Calculated properties

Compound; Symmetry; System; Functional; E_strain [meV atom⁻¹]; Tension-positive uniaxial stress [GPa]
WSiGe; P3212; -1.5% uniaxial strain along [0001]; MACE-MPA-0 (machine-learned potential); 2.950; -4.500